Computed values

crystal, symmetry, system, method, remark, result
cubic BAs, F-43m, -2% uniaxial strain along [001], GFN1-xTB (tight binding), -, strain energy E_s 4.018 meV per atom; uniaxial stress σ (positive in tension) -4.878 GPa
hexagonal Mg2ScZn6, "P6/mmm, hexagonal", -, SevenNet-l3i5 (machine-learned potential), -, cell volume per atom 17.4 Å^3/atom
Zr5TaC2N4, P-6m2, -, PET-OMAD-S (machine-learned potential), -, formation energy from the elements -1.44 eV atom⁻¹
rhombohedral ScCuSe2, "R-3m, rhombohedral", -, r2SCAN, -, formation energy from the elements -1.18 eV atom⁻¹
GaInSSe, R3m, on the lattice of ScInSSe, optB88-vdW, -, "near-Fermi-level density of states (DOS, window half-width ≈ 0.2 eV) 0.073 states/eV per atom"
monoclinic FrAu2CuS2, "C2/m, monoclinic", -, PBEsol, -, cell volume per atom 28.9 Å^3/atom
tetragonal Ti4Si3GeTe4, "I-42m, tetragonal", -, PBEsol, doubtful, lattice constant c 17.25 Å
tetragonal TaPt8, "I4/mmm, tetragonal", -, r2SCAN, -, D_calc 20.85 g cm⁻³; average nearest-neighbor distance ⟨d_NN⟩ 2.748 Å; lattice constant a 8.404 Å; lattice constant c 3.929 Å; mean Ta-site bond distance (CN = 12) 2.758 Å